DFT results

Y$_4$Sb$_3$Te [Pmmm] by r2SCAN+rVV10 -> colour CIELAB (L*) 67, colour CIELAB (a*) -3, colour CIELAB (b*) -1, colour CIELAB (C*) 3
Y$_2$Ni$_3$Ge$_2$ [C2/m] by DFT (r2SCAN) -> colour CIELAB (L*) 77, colour CIELAB (a*) -4, colour CIELAB (b*) 9, colour CIELAB (C*) 10